DFT results

[DFT-HSE06] GdHICl [P6_3mc]: calculated least direct gap = 4.34 eV, calculated band gap with spin-orbit coupling = 3.87 eV
[DFT-HSE06] Fr3KCl4 [Cmmm]: calculated least direct gap = 5.57 eV, calculated band gap with spin-orbit coupling = 5.20 eV, calculated least direct gap with spin-orbit coupling = 5.38 eV